First-principles data

(BF3)(PF3) [P1], (1-10) surface by r2SCAN+rVV10 → surface energy 0.10 J/m²